DFT results

1. O vacancy with added H near the amorphous Al2O3/amorphous InGa3Zn2O8 interface, 1.2 Å into the a-Al2O3 from interface 1: HISS (remark: one site in one model; the passivant doesn't stay bonded at the defect; includes a wider rearrangement of the stack; its depth differs with its charge; the same calculation in HSE06 missed its lab check) transition level above valence band of amorphous InGa3Zn2O8 (+3/+1) 3.41 eV
2. V_O near the a-HfO2/a-InGa3Zn2O8 interface, a-InGa3Zn2O8 side, 6.3 Å from interface 2, local coordination 3 Ga + 1 Zn: DFT-r2SCAN (remark: one site in one model; a metastable level in HSE06; the glass itself may hold the carrier; the same calculation in HSE06 missed its lab check) transition level above valence band of amorphous InGa3Zn2O8 (+1/0) 0.82 eV